Simulation summary

Q: What does r²SCAN-D4//ωB97X-D3(BJ) give for the electron-induced ion-pair dissociation of gaseous Ru(CO)2(NH3) into NH3⁺ and Ru(CO)2⁻ (remark: not checked against measurements)?
A: The thermochemical threshold energy at 0 K is 9.89 eV.

Q: What does r²SCAN+rVV10 give for a surface Ru atom (bonded to 9 Ru, and to Cl of the adsorbate; level with the adsorbate-free surface's top heavy atom; one of 3 alike) beside reacted AlCl3 (split into AlCl2 (on Ru) and Cl (on Ru)) on pristine ruthenium (0001) substrate (at a coverage of 0.99/nm²) (remark: other products may be lower)?
A: The shortest bond length Ru-Ru is 2.59 Å, the longest bond length Ru-Ru is 2.74 Å and the bond length Ru-Cl (to the adsorbate) is 2.47 Å.

Task: estimate the transition-state theory on r²SCAN+rVV10 result for the reaction N-H* + HfCl4 → N-HfCl3* + HCl at a full inhibitor layer of methanesulfonic acid (bound by MeSO3H + NH2* → CH3SO3* + NH3; 3.4 per nm²), less one molecule per cell, on amorphous Si3N4 with 4.3 NH2 and 4.3 NH per nm² (1.16 nm² cell, gas at 10 Pa) (remark: not checked against measurements; its edge-sharing tetrahedra may be unusually reactive; one patch of a glass that a learned potential made; the slab has a lower form; with estimated vibrations).
Answer: Arrhenius activation energy of desorption of the gaseous product (250 °C) 0.39 eV, log10 of the prefactor of desorption of the gaseous product in s⁻¹ (250 °C) 15.8 and log10 of the rate constant of desorption of the gaseous product in s⁻¹ (250 °C) 12.0

Q: What does ωB97X-D3(BJ) give for gaseous LiH (name: lithium hydride)?
A: The Hirshfeld charge on the Li atom is 0.42 e and the Hirshfeld charge on the H atom is -0.42 e.

Q: What does r²SCAN+rVV10 give for H2O adsorbate on a clean InAs(110) substrate (associative (non-dissociative) adsorption at 0.64 nm⁻²)?
A: The shortest bond from adsorbate O to surface In is 2.38 Å and the largest change in O-H bond length on adsorption is 0.015 Å.

Task: estimate the r²SCAN on HSE06 geometries result for Li_{Zn}–Si_{Ga} in InGaZnO4 (space group No. 10) (Ga and Zn ordered in rows, charge +1, spin 1/2, about C1 symmetry, nucleus: O with 1 Ga at 1.92 Å, 1 Li at 2.02 Å and 1 Zn at 2.03 Å, with the most spin) (remark: in a test radical the isotropic part was over 25% off the all-electron value).
Answer: isotropic ¹⁷O hyperfine coupling a -95.5 MHz and axial ¹⁷O hyperfine coupling b (A∥ = a + 2b) -114 MHz

Q: What does r²SCAN+rVV10 give for a ferroelectric o-phase (Pca21) Hf0.5Zr0.5O2 (111) layer between two grounded Ru (0001) contacts (6 cation planes thick, ordered alloy, hcp Ru strained to fit the film, abrupt single-domain model, polarization counted from cubic fluorite, with Nb in place of all the outermost cations and 1/2 O added for each outermost cation at its top interface, polarized away from the top interface, at the interface that the polarization points toward) (remark: not checked against measurements)?
A: The areal density of contacts from the film's O to the electrode's Ru is 6.6 per nm², the shortest length of contacts from the film's O to the electrode's Ru is 2.04 Å, the mean length of contacts from the film's O to the electrode's Ru is 2.09 Å, the areal density of contacts from the film's Zr to the electrode's Ru is 17.7 per nm², the shortest length of contacts from the film's Zr to the electrode's Ru is 2.93 Å and the mean length of contacts from the film's Zr to the electrode's Ru is 3.39 Å.

Q: What does r²SCAN+rVV10 give for the band of the rock of GeH3 bonded to Si (mixed with the motion of the slab's own bonds; 2 modes per cell) at the reacting site after the step GeH4(g) → GeH3* + H* (at the two atoms of one dimer (bare Si and bare Si)) on clean Si0.5Ge0.5(001)-2×1 (2.5 nm² cell) (remark: the product may have lower forms)?
A: The share of the named motion in the band is 69 %.